Simulation summary

compound & space group & case & method & remark & result \\
\hline
Ag$_3$ScSb$_2$S$_6$ & R3, #146 & Pd substitutional on Ag (Pd$_{\mathrm{Ag}}$) & r²SCAN+rVV10, against HSE06's band edges & - & acceptor ionization energy 0.20 eV; depth of the defect's deepest level from the nearer band edge 0.20 eV; acceptor-related emission peak energy 1.49 eV; classical capture barrier 3.14 eV \\
Ca$_4$CdO$_5$ & C2/m, #12 & Na substitutional on Ca (Na$_{\mathrm{Ca}}$) & r²SCAN, against HSE06's band edges & with a trapped carrier that spread in a larger cell & acceptor ionization energy 0.53 eV; depth of the defect's deepest level from the nearer band edge 0.53 eV \\
CsRbBeSiTe$_4$ & C2, #5 & Al substitutional on Si (Al$_{\mathrm{Si}}$) & r²SCAN+rVV10, against HSE06's band edges & - & acceptor ionization energy 0.60 eV; depth of the defect's deepest level from the nearer band edge 0.60 eV \\
CsLaZnTe$_3$ & Cmcm, #63 & Na substitutional on Zn (Na$_{\mathrm{Zn}}$) & r²SCAN, against HSE06's band edges & - & acceptor ionization energy 0.30 eV; depth of the defect's deepest level from the nearer band edge 0.30 eV \\
Cu$_2$Zn$_5$BeAl$_2$Se$_4$S$_6$ & C222, #21 & As substitutional on Se (As$_{\mathrm{Se}}$) & r²SCAN, against HSE06's band edges & - & acceptor ionization energy 0.45 eV; depth of the defect's deepest level from the nearer band edge 0.45 eV; acceptor-related emission peak energy 2.21 eV; classical capture barrier 4.43 eV \\
Li$_3$ZnGa$_2$AlS$_7$ & P1, #1 & P substitutional on S (P$_{\mathrm{S}}$) & r²SCAN+rVV10, against HSE06's band edges & - & acceptor ionization energy 1.06 eV; depth of the defect's deepest level from the nearer band edge 1.06 eV; acceptor-related emission peak energy 2.36 eV; classical capture barrier 2.84 eV \\
ScRhO3 & Ibca & Mg on Sc's site & r²SCAN, against HSE06's band edges & - & acceptor ionization energy 0.44 eV; depth of the defect's deepest level from the nearer band edge 0.44 eV \\
InAlP2 & I-42d & Ca on In's site & r²SCAN, against HSE06's band edges & - & acceptor ionization energy 0.43 eV; depth of the defect's deepest level from the nearer band edge 0.43 eV \\
ScAs$_2$I$_9$ & P1, #1 & Ge substitutional on As (Ge$_{\mathrm{As}}$) & r²SCAN+rVV10, against HSE06's band edges & - & acceptor ionization energy 0.90 eV; depth of the defect's deepest level from the nearer band edge 0.90 eV; acceptor-related emission peak energy 1.54 eV; classical capture barrier 1.67 eV \\
KCuZnTiSe$_3$S & Ama2, #40 & P substitutional on S (P$_{\mathrm{S}}$) & r²SCAN, against HSE06's band edges & - & acceptor ionization energy 0.60 eV; depth of the defect's deepest level from the nearer band edge 0.60 eV; acceptor-related emission peak energy 1.58 eV; classical capture barrier 2.02 eV \\
MgBeAl$_3$BO$_8$ & Pmn2$_1$, #31 & Ne in an interstitial position (Ne$_{\mathrm{i}}$) & r²SCAN, against HSE06's band edges & - & acceptor ionization energy 8.13 eV \\
RbMgAs & P4/nmm, #129 & Li substitutional on Mg (Li$_{\mathrm{Mg}}$) & r²SCAN, against HSE06's band edges & - & acceptor ionization energy 0.40 eV; depth of the defect's deepest level from the nearer band edge 0.40 eV \\
CaAgSF & Pccm, #49 & Na substitutional on Ca (Na$_{\mathrm{Ca}}$) & a hydrogen-like model (on r²SCAN's band mass) & a hydrogen-like estimate & acceptor ionization energy 0.04 eV; depth of the defect's deepest level from the nearer band edge 0.04 eV \\
Ag$_3$Al$_5$S$_9$ & P1, #1 & P substitutional on S (P$_{\mathrm{S}}$) & r²SCAN, against HSE06's band edges & - & acceptor ionization energy 0.49 eV; depth of the defect's deepest level from the nearer band edge 0.49 eV \\
AlAsS & Pbam & P on S's site & r²SCAN+rVV10, against HSE06's band edges & - & acceptor ionization energy 0.24 eV; depth of the defect's deepest level from the nearer band edge 0.24 eV; acceptor-related emission peak energy 1.84 eV; classical capture barrier 5.96 eV \\
Rb3As2Br9 & P-3m1 & Se on Br's site & r²SCAN+rVV10, against HSE06's band edges & - & acceptor ionization energy 0.97 eV; depth of the defect's deepest level from the nearer band edge 0.97 eV \\
Y2O2Te & P-3m1 & interstitial H & a hydrogen-like model (on r²SCAN+rVV10's band mass) & a hydrogen-like estimate & acceptor ionization energy 0.04 eV; depth of the defect's deepest level from the nearer band edge 0.04 eV \\
Mg$_2$CdZn$_7$Te$_2$O$_{16}$ & C222$_1$, #20 & Li substitutional on Zn (Li$_{\mathrm{Zn}}$) & r²SCAN, against HSE06's band edges & - & acceptor ionization energy 1.06 eV; depth of the defect's deepest level from the nearer band edge 1.06 eV \\
BeIn$_2$S$_4$ & I$\bar{4}$, #82 & Cd substitutional on In (Cd$_{\mathrm{In}}$) & r²SCAN+rVV10, against HSE06's band edges & - & acceptor ionization energy 0.62 eV; depth of the defect's deepest level from the nearer band edge 0.62 eV; acceptor-related emission peak energy 1.86 eV; classical capture barrier 1.94 eV \\
Ca3SnO & P63/mmc & interstitial H & a hydrogen-like model (on r²SCAN's band mass) & a hydrogen-like estimate & acceptor ionization energy 0.01 eV; depth of the defect's deepest level from the nearer band edge 0.01 eV \\
delafossite CuScO2 & R-3m & N on O's site & r²SCAN, against HSE06's band edges & - & acceptor ionization energy 0.76 eV; depth of the defect's deepest level from the nearer band edge 0.76 eV; acceptor-related emission peak energy 2.37 eV; classical capture barrier 3.04 eV \\
Zn2SnS4 & I-4 & Li on Zn's site & r²SCAN, against HSE06's band edges & - & acceptor ionization energy 0.53 eV; depth of the defect's deepest level from the nearer band edge 0.53 eV; acceptor-related emission peak energy 1.47 eV; classical capture barrier 0.92 eV \\
CsAsSe$_2$ & C2/c, #15 & Ge substitutional on As (Ge$_{\mathrm{As}}$) & r²SCAN, against HSE06's band edges & - & acceptor ionization energy 1.39 eV; depth of the defect's deepest level from the nearer band edge 1.16 eV \\
KPdNb$_3$O$_9$ & Pnc2, #30 & missing K atom (v$_{\mathrm{K}}$) & r²SCAN, against HSE06's band edges & - & acceptor ionization energy 0.52 eV; depth of the defect's deepest level from the nearer band edge 0.52 eV \\